[PBE] HfTiNb2C2N2 in #156, uniaxial strain ε = +2% along [11-20]: DOS within ~0.2 eV of E_F = 0.224 states/eV per atom
[GFN1-xTB (tight binding)] Ru9Rh in #187, -1% biaxial strain parallel to (0001): mean atomic volume = 13.9 Å³/atom
[r2SCAN+rVV10] HfTi2Si2 in I4/mmm: mean atomic volume = 16.3 Å³/atom
[MACE-MPA-0 (machine-learned potential)] NaLiNb2O6 in #146, +1.5% equibiaxial strain in (11-20), other strain components zero: total energy per atom referenced to zero strain = 3.453 meV/atom, mean biaxial stress (tension positive) = 2.918 GPa
[GLLB-SC] CaMgTe2 in #156: calculated lowest direct bandgap = 4.571 eV
[PBEsol] MnN2O6 in #205, uniaxial strain ε = -2% along [111]: harmonic average of the effective mass of holes over crystal directions = 3.590 m_e, largest local magnetic moment (spin contribution) = 4.488 Bohr magnetons, total energy per atom referenced to zero strain = 0.836 meV/atom, uniaxial tensile stress (negative in compression) = -0.823 GPa
[PBEsol] ZnBi2SnO6 in #146, uniaxial strain ε = +0.5% along [11-20]: mean transverse strain ε_trans = -0.204 %
[PBE+D3(BJ)] ordered In0.5Al0.5N in #156, at 20 GPa: mean atomic volume = 11.7 Å³/atom
[r2SCAN] Mg5ZnS6 in #12, uniaxial strain ε = -1% along [100]: CBM effective mass = 0.42 m_e
[PBE+D3] Ga4TeSe2S in #156: harmonic average of the effective mass of holes over crystal directions = 0.240 m_e
[PBE] AuFeV2O7 in #5, +1.5% equibiaxial strain in (001), other strain components zero: magnetic moment = 0.45 μB per atom
[PBE] AlN in Fm-3m, -1% biaxial strain in the (111) plane: total energy per atom referenced to zero strain = 3.758 meV/atom, mean biaxial stress (tension positive) = -7.298 GPa
[PBE] hexagonal close-packed Cd (remark: without LO-TO splitting): highest optical phonon frequency at Γ = 93 1/cm
[PBE] rhombohedral LaAlO3 in R-3c, +0.8% biaxial strain in the (0001) plane: CBM effective mass = 1.09 m_e
[PBEsol] MoFe2Al in #225 (remark: not the ground state): magnetic moment = 0.20 μB per atom
[rSCAN] MgPdTe4 in #14 (remark: doubtful: it includes the strain energy of another functional's geometry): formation energy = -0.43 eV/atom
[PBEsol] LiLaAg2 in #123, uniaxial strain ε = -0.8% along [110]: DOS within ~0.2 eV of E_F = 0.639 states/eV per atom, average electron speed at the Fermi level = 5.242 10⁵ m/s
[PBE] Pt2Au in P-3m1: DOS within ~0.2 eV of E_F = 1.215 states/eV per atom, average electron speed at the Fermi level = 3.966 10⁵ m/s
[PBE] LiLu4Mn3Sn4 in #8: lattice constant a = 16.42 angstrom, b-axis length = 9.414 angstrom, c-axis lattice parameter = 6.610 angstrom, β angle of the conventional unit cell = 90.00 deg
[PBEsol] kesterite Cu2ZnSnSe4, +1.2% biaxial strain parallel to (001): lattice constant a = 5.734 angstrom, c-axis lattice parameter = 11.15 angstrom, density = 5.680 g/cm3, ⟨d_NN⟩ = 2.430 angstrom, shortest Sn nearest-neighbour distance = 2.594 angstrom, maximum distance from Sn to its first-shell neighbors = 2.594 angstrom [measured: Cu2ZnSnSe4 (tetragonal, I-4): density 5.657 g/cm³ (single crystal, grown by chemical transport, X-ray density); unstrained Cu2ZnSnSe4 (tetragonal, I-4): a = 5.681 Å]
[r2SCAN+rVV10] CaPbF4 in R-3m (remark: doubtful: it includes the strain energy of another functional's geometry): formation energy = -3.47 eV/atom
[PET-OMat-S (machine-learned potential)] BiRuO3 in R3c: mean atomic volume = 12.4 Å³/atom
[PBE] InGaAl2O6 in R3, at 2 GPa: lattice constant a = 5.066 angstrom, c-axis lattice parameter = 13.52 angstrom, density = 5.547 g/cm3, ⟨d_NN⟩ = 1.933 angstrom, shortest Ga nearest-neighbour distance = 1.934 angstrom, maximum distance from Ga to its first-shell neighbors = 2.118 angstrom
[SevenNet-l3i5 (machine-learned potential)] Pb4Sn2P2O13 in #44: mean atomic volume = 13.0 Å³/atom